Simulation summary

Compound  Space group  Case  Theory  Remark  Result
Al on In's site with added F near the interface of amorphous HfO2 on amorphous In2O3  -  3.0 Å into the amorphous In2O3 from interface 1  HISS  one site in one model; a metastable level in HSE06; the glass itself may hold the carrier; involves a charge at which the stack's own anions bond to each other; the same calculation in HSE06 missed its lab check  (+1/0) charge transition level above the VBM of amorphous In2O3 2.48 eV
gaseous Si(OtBu)2  -  name: bis(tert-butoxo)silicon  binary-encounter-Bethe (BEB) theory on G0W0 levels//ωB97X-D3(BJ)  not checked against measurements  electron energy at the peak of the ionisation cross section 75 eV
HF-treated α-cristobalite SiO2(101), 4.9 single silanols and 2.5 added HF per nm²  -  one impact of a neutral 25 eV Ar atom, 0 K slab, normal-incidence trajectory whose line lies 1.30 Å from O 1.1 Å under the top and 0.26 Å from Si 2.1 Å under the top, taken at the projectile's force maximum  DFT-r2SCAN  not checked against measurements; one trajectory, not a mean  potential energy U, with U = 0 for the slab at rest and the projectile infinitely far away 13.12 eV
ligand loss from adsorbed Mo(N(CH3)2)4 to adsorbed Mo(N(CH3)2)3 plus adsorbed N(CH3)2 on the (321) face of molybdenum precovered with 5.4 Si per nm²  -  surface cell area 1.67 nm²  RPBE//rev-vdW-DF2  the barrier may be too high, as the path starts above the reactants' lowest state; only an estimate, as no saddle converged  apparent activation energy relative to the gas-phase reactant 1.21 eV
low-density non-crystalline InGaZnO4 (mass density 5.24 g/cm³)  -  Zn atom (neighbours O at 1.99, 2.00 and 2.03 Å; H at 1.73 Å; nearest metal Zn at 2.73 Å; 1.73 Å from the defect) at an O vacancy with one H 2.3 Å away (charge +1; as H on metal; the missing O was bonded to 1 In, 1 Ga and 1 Zn; the metals nearest to the vacant site are In at 2.1 Å, Zn at 2.4 Å, Ga at 3.3 Å, In at 3.5 Å and Zn at 3.7 Å)  LAK on r2SCAN geometries  such values missed their lab check; a learned potential made the glass; includes a lasting rearrangement of the glass  electric quadrupole interaction constant C_Q(⁶⁷Zn) 14.3 MHz; asymmetry η_Q of the quadrupole coupling tensor 0.86
MgO  Fm-3m  Pd on Mg's site, net spin 0 μB at charge +2 and 1 μB at charge +1  HISS  such values missed their lab check  lattice relaxation energy in charge state +2, starting from the relaxed structure of charge state +1 1.54 eV; Huang-Rhys parameter for charge state +2, from the relaxed geometry of charge state +1 21; ħΩ (charge +2, +2/+1 configuration coordinate) 70 meV; lattice relaxation energy in charge state +1, starting from the relaxed structure of charge state +2 1.69 eV; Huang-Rhys parameter for charge state +1, from the relaxed geometry of charge state +2 23; ħΩ (charge +1, +2/+1 configuration coordinate) 67 meV
Sb atom occupying an Ti site in amorphous TiN  -  mean value over the sites sampled  PBEsol on r2SCAN geometries  not checked against measurements; a learned potential made the glass  formation energy of the substitutional atom, bulk Sb and Ti references 5.33 eV
bixbyite In2O3  -  vacancy–N complex (VIn–NO), charge 0, spin 1, on the In site with 6 O at a mean 2.19 Å, about C1 symmetry, nucleus: In with 6 O at 2.12 to 2.22 Å, 4.91 Å from the atom with the most spin  DFT-HSE06  the isotropic part lacks core polarization  ¹¹⁵In HFC tensor principal value closest to zero 4.26 MHz; principal ¹¹⁵In hyperfine coupling constant of intermediate magnitude 4.36 MHz; principal ¹¹⁵In hyperfine coupling constant of largest magnitude 5.92 MHz
monoclinic ZrO2  -  F–Ge complex (F_i–Ge_Zr), charge 0, spin 1/2, about C1 symmetry, nucleus: Ge with 4 O at 1.80 to 1.83 Å, part of the defect, 3.57 Å from the atom with the most spin  DFT-HSE06  a lower, rearranged state exists; the isotropic part lacks core polarization  ⁷³Ge Fermi contact hyperfine interaction 0.13 MHz; b(⁷³Ge) (hyperfine tensor with A∥ = a + 2b) -0.04 MHz
amorphous InGaO_x (In/Ga = 1/1)  -  O atom (bonded to 3 In and 1 Ga; 2.99 Å from the defect) at interstitial H (charge -1; as H on metal; nearest metals In at 1.8 Å, Ga at 2.9 Å, Ga at 3.0 Å, Ga at 3.2 Å and Ga at 3.3 Å)  DFT-r2SCAN  such values missed their lab check; a learned potential made the glass; usually not the lowest form at this charge  ¹⁷O QCC (C_Q) -0.70 MHz; asymmetry η_Q of the quadrupole coupling tensor 0.64
the reaction CF2C(O)CHC(CF3)O* → CF3C(O)CHC(CF)O* + F* on Al/Cu-terminated η2-CuAl(001) (axes b < c < a)  -  -  RPBE//rev-vdW-DF2  no saddle, as the path falls straight to the products  E_a along the proposed path (from the adsorbed reactant) 0.14 eV
amorphous In-Ga-Zn oxide (In:Ga:Zn = 5:1:3)  -  O atom (of a hydroxyl; neighbours Zn at 2.10 Å (which has 5 O), In at 2.16 Å (6 O), In at 2.23 Å (5 O); H at 0.977 Å; 0.98 Å from the defect) at interstitial H (charge +1; as a hydroxyl; nearest metals Zn at 2.4 Å, Zn at 2.5 Å, Zn at 2.5 Å, In at 2.6 Å and In at 2.7 Å)  DFT-r2SCAN  such values missed their lab check; a learned potential made the glass; the structure isn't a minimum in HSE06; includes a lasting rearrangement of the glass  ¹⁷O QCC (C_Q) -6.02 MHz; asymmetry η_Q of the quadrupole coupling tensor 0.29
C-type Y2O3  -  Ta_i migration, path: the lowest for long-range travel, charge +2  DFT-PBEsol  a change of spin could lower the barrier; not checked against measurements  migration barrier 2.43 eV; activation volume for migration (positive when the barrier increases with pressure) 0.7 Å3
amorphous In-Ga-Zn-O (In:Ga:Zn = 1:2:1)  -  O atom (bonded to 4 In; 2.79 Å from the defect) at an O vacancy holding one H (charge +1; as H on metal; the missing O was bonded to 2 In, 1 Ga and 1 Zn; nearest metals Zn at 2.0 Å, In at 2.2 Å, In at 2.3 Å, Ga at 2.5 Å and In at 3.3 Å)  DFT-r2SCAN  not checked against measurements; a learned potential made the glass; without the cell's charged background, about 0.2 eV higher per unit of positive charge; with the core hole its sign may differ  O 1s XPS binding energy shift (initial-state approximation) referenced to the mean of all O sites in the defect-free film 0.42 eV; O 1s BE shift (initial state only, same atom, defective minus pristine) 0.40 eV
ordered Hf0.5Zr0.5O2  Cmmm, orthorhombic  Sr-for-Zr substitution (SrZr), chemical potentials referenced to the elemental phases  r2SCAN with HSE06 band edges  not checked against measurements  formation energy ΔE_f with the Fermi level at the center of the bandgap 4.36 eV; q minimizing the formation energy E_f(q) at E_F = E_g/2 above the VBM -2 e
reaction CH3OH* → CH3* + OH* on Rh(111) precovered with 2.5 Me-amd per nm²  -  1.57 nm² cell, Me-amd: N,N'-dimethylacetamidinate  r2SCAN+rVV10//rev-vdW-DF2  the same calculation in rev-vdW-DF2 missed its lab check on clean surfaces' barriers; the barrier may be too high, as the path starts above the reactants' lowest state; the slab's lower magnetic state isn't used; it binds differently on the clean surface; the clean surface's cell may differ in width  transition-state energy relative to that on the clean surface, both referenced to the gas phase 0.03 eV
WS2 (2H, freestanding monolayer, 2% biaxial compression) with P in place of one S atom  -  -  r2SCAN+rVV10  depends on the cell's size; a carrier spreads over the cell; such values missed their lab check  ε(0/−) − E_v 0.52 eV; E_c − ε(0/−) 1.59 eV; Fermi-level position of the 0/-1 charge-state transition, with the vacuum level as zero -5.35 eV
BN  F-43m, cubic  N antisite on the B site (NB), charge -1, spin 1/2, about Cs symmetry, nucleus: B with 4 N at 1.51 to 1.59 Å, 1.51 Å from the atom with the most spin  PBEsol on HSE06 geometries  -  isotropic ¹¹B hyperfine coupling constant -3.03 MHz; ¹¹B anisotropic hyperfine constant b (A∥ = a + 2b) 2.08 MHz; boron-11 quadrupole coupling constant (QCC) -0.78 MHz; site spin magnetisation (Voronoi-cell integration) -0.002 electrons
Al(C2H5)Cl2* → AlCl2* + C2H5* on Al-terminated NiAl(100)  -  -  harmonic transition-state theory on RPBE//rev-vdW-DF2  -  log10 k_f(200 °C) in s⁻¹ 4.7; log10 k_f(300 °C) in s⁻¹ 6.0; log10 k_f(400 °C) in s⁻¹ 6.9; log₁₀(k_−1/s⁻¹), reverse step, per site with θ = 1 for each reacting adsorbate, T = 300 °C 5.7; log10 γ at 300 °C, γ = reaction probability per gas-surface collision 0.0
GaN  -  Mg–F complex (MgGa–FN), charge 0, spin 1/2, about C1 symmetry, nucleus: Ga with 4 N at 1.94 to 1.95 Å, 3.15 Å from the atom with the most spin  PBEsol on HSE06 geometries  this charge is never the stable one; the isotropic part lacks core polarization  Fermi contact term for ⁶⁹Ga 83.5 MHz; ⁶⁹Ga anisotropic hyperfine parameter b (A∥ = a + 2b) 3.01 MHz
clean Ta(110)  -  C atom (bonded to H and 2 C, and to 2 Ta of the surface) of intact adsorbed acetylacetone (enol), coverage 0.81 × 10¹⁴ cm⁻²  r2SCAN+rVV10  -  d_C-H 1.13 Å; shortest C-C bond distance 1.47 Å; longest C-C bond distance 1.48 Å; minimum adsorbate–substrate bond length d(C–Ta) 2.23 Å; largest C(adsorbate)–Ta(surface) bond distance 2.39 Å; height h above the top non-H atom of the adsorbate-free slab 1.9 Å
an O vacancy near the interface of amorphous Al2O3 on amorphous SiO2  -  2.6 Å into the amorphous Al2O3 from interface 1  TASK  one site in one model; a metastable level in HSE06; the same calculation in HSE06 missed its lab check  (+1/0) charge transition level above the VBM of amorphous Al2O3 3.44 eV
zincblende Ge0.5Si0.5  -  Sr-for-Si substitution (SrSi)  DD-RSH-CAM  not converged with the cell's size; a charge may not be stable; unreliable, as a larger cell changes the relaxation energy greatly  E_rel (h⁺ capture at q = -1) 0.21 eV
θ-CuAl2 symmetric tilt grain boundary (112)[1-10] with substitutional Ni on Al sites  -  solute coverage 1.21 atoms/nm²  LAK + Landauer transport  the same calculation in r2SCAN missed its lab check on pure metals' clean boundaries; may include another fault beside the boundary; a lower structure may exist; may not be converged  solute-induced increase in specific grain boundary resistance 0.114 fΩ m²; RA product 0.726 fΩ m²; mean electron reflection probability 41.4 %; Landauer conductance per unit area 0.5705 ×10¹⁵ S/m²
single As vacancy near where HfO2 meets the Ga-terminated (001) face of GaAs  -  site 4.7 Å inside GaAs from interface 1, where the upper (001) face of GaAs, terminated by cations, meets HfO2, with 4 Ga nearest neighbours  DFT-HSE06  one site in one model; the defect moves or rebonds away from this site; not converged with the cell's size; this method missed its lab check; includes rebonding  ΔQ = (Σ m_i ΔR_i²)^½ between charge states -1 and -3 13.5 amu^½ Å
hydroxylated (0001) face of La2O3 in the hexagonal phase with an areal density of 10.0 OH per nm²  -  band of the Hf-O stretch of O bonded to Hf and three La (mixed with the skeletal bend at La bonded to eight O; one mode per cell) at the reacting site after the step O-HfCl3* + H2O → O-HfCl2(OH)* + HCl (earlier: HfCl4 binds at O-H and loses Cl as HCl), cell area 1.2 nm²  rev-vdW-DF2  one of several forms of this termination; the product may have lower forms  mean bond length ⟨r⟩ of the stretching bonds 1.974 Å
amorphous Ga-Zn oxide (Ga:Zn = 1:1)  -  O atom (bonded to 3 Ga; 2.90 Å from the defect) at an O vacancy (charge +2; the missing O was bonded to 1 Ga and 2 Zn; nearest metals Zn at 2.5 Å, Zn at 2.5 Å, Ga at 2.8 Å, Ga at 3.1 Å and Ga at 3.4 Å)  LAK on r2SCAN geometries  such values missed their lab check; a learned potential made the glass; includes a lasting rearrangement of the glass  ¹⁷O QCC (C_Q) 4.83 MHz
corundum (Al2O3)  -  Zr–Y complex (ZrAl–YAl), charge +1, atom: Y with 9 O at 2.05 to 2.99 Å, part of the defect  r2SCAN ΔSCF  such values missed their lab check, which had only other elements  Y 3d binding energy minus that of yttrium substituting for aluminum in charge state 0 0.50 eV; Y 3d initial-state CLS vs. Y_Al (q = 0) 0.55 eV; core-hole screening contribution to the Y 3d binding-energy shift with respect to substitutional Y_Al with charge 0 -0.05 eV
the reaction SiClF3* → SiF3* + Cl* on Si-terminated tetragonal WSi2(112) precovered with 9.6 F per nm²  -  1.24 nm² cell  optB88-vdW//rev-vdW-DF2  the same calculation in rev-vdW-DF2 missed its lab check on clean surfaces' barriers; the surface itself rearranges; the barrier may be too high, as the path starts above the reactants' lowest state; the layer rearranges into a higher form than its reference, and a lower one may exist; may include a further rebuilding of the surface  barrier height from the adsorbed reactant to the transition state 2.18 eV
HfO2  Pca2_1, orthorhombic  vacancy–C complex (VO–CO), charge -4, at a 3-fold site of O, C1 symmetry, local vibrational mode: the only one, mainly a stretch of Hf-C  RPBE at r2SCAN's lattice  its lab check passed, but had no case like this  harmonic wavenumber 798 1/cm
Co(CH2CHCH2)(CO)3* → Co(CH2CHCH)(CO)3* + H* on Co/Si-terminated CoSi(100) with 3.8 preadsorbed CO per nm²  -  surface cell area 1.56 nm²  RPBE//rev-vdW-DF2  this method puts whole depositions too far uphill  surface reaction energy ΔE, each adsorbate in its own cell -0.33 eV
ZrB2  P6/mmm, hexagonal  Sc diffusion via vacancies, replacing zirconium, with a zirconium-site vacancy as its partner  RPBE on r2SCAN geometries  the same calculation in r2SCAN missed its lab check; may not be converged with the cell's size  Q at fixed vacancy concentration 5.90 eV